Computed values

crystal; case; method; remark; result
cubic In₂O₃; Re substituting for In (Re_In), 24d site, 6-fold O coordination, mean distance 2.19 Å; r2SCAN; -; "Bader charge on Re for defect charge state q = +4 3.05 e; Bader charge on Re for defect charge state q = +3 2.82 e; Bader charge on Re for defect charge state q = +2 2.55 e"
reaction hfac* + O* → CF3C(O)CC(CF3)O* + OH* on Ru(0001); hfac: hexafluoroacetylacetonate; rev-vdW-DF2; "this method missed its lab check; a much lower path may exist"; Ea relative to separately adsorbed reactants 1.93 eV
elementary step Mo(N(CH₃)₂)(ads) → Mo(ads) + N(CH₃)₂(ads) on the Mo(321) surface; -; rev-vdW-DF2; -; "Mo-N bond length in the transition state (breaking bond) 2.53 angstrom; rigid-slab imaginary frequency at the first-order saddle point, given as a positive number 134 1/cm; q_ads(TS), net Bader charge -0.47 e; ZPE difference between transition state and initial state -0.02 eV"
clean C54-TiSi₂(001) slab; "surface Si atom (bonded to 3 Si and 4 Ti, and to O of the adsorbate; level with the adsorbate-free surface's top heavy atom) beside intact adsorbed CF3COOH, θ = 0.64 nm⁻²"; r2SCAN on r2SCAN+rVV10 geometries; "the thin slab distorts; the surface is metastable, as it has a lower form"; "ground-state Bader charge of Si 0.11 e; final-state Bader charge of Si, including the core-hole charge -0.44 e"
tetragonal BaTiO₃; N substituting for O (N_O), Wyckoff position 2c, coordinated by 2 Ti at an average distance of 1.99 Å; DD-RSH-CAM; "the perfect host is probably unstable at 0 K; this method missed its lab check"; "(1-/2+) transition level above the valence band 2.16 eV; (1-/2+) transition level below the conduction band 2.20 eV"
Si(100)-(2×1), with one H on each dimer atom; "etch step (*Si)2Si(OH)2 + H2O(g) + NH3(g) → (*Si)Si(OH)3 + *SiH + NH3(g) (H2O breaking the Si-Si back bond, with NH3 as the proton's relay; once the site has reacted with 1 H2O), 1.18 nm² cell"; RPBE//r2SCAN+rVV10; not checked against measurements; "pre-reaction coadsorption energy of both molecules, negative when bound -0.44 eV; E_rxn, isolated reactants to isolated products -0.24 eV; reaction energy from the separated reactants to the separated products, at the best site found -0.30 eV; reaction energy with products still adsorbed, relative to the separated reactants -0.48 eV; product desorption energy 0.24 eV"
substitutional fluorine impurity (F_O) in an amorphous oxide of In and Zn in the atomic ratio 2:1; EF = CBM, chemical-potential references ½F₂, ½O₂; DD-PBE0; "a learned potential made the glass; not checked against measurements; some sites trap no further electrons"; σ(E_f) over sites, q = +1 0.29 eV
amorphous 1:3:2 indium-gallium-zinc oxide; Ga atom (bonded to 4 O at 1.82 to 1.86 Å) (the higher in coupling of 2 such), quenched, defect-free, sample ID 2; LAK on r2SCAN geometries; "such values missed their lab check; a learned potential made the glass; the sign means little, as η is near 1"; ⁷¹Ga NMR quadrupolar coupling parameter C_Q 13.2 MHz